DFT results

Task: estimate the r2SCAN+rVV10 result for PaCl4F [I4/m].
Answer: density-of-states mass of conduction electrons 37 m0, effective conduction band density of states (300 K) 5.6e+21 per cm³, E_CB2 − E_CB1 0.17 eV, hole effective mass 4.9 m0, hole DOS mass mdh 8.4 m0 and VB effective density of states at 300 K 6.1e+20 per cm³

Q: What does r²SCAN give for ScZrAg [Cmcm]?
A: The minimum Sc–Ag interatomic distance is 2.96 Å and the minimum Zr–Ag interatomic distance is 3.05 Å.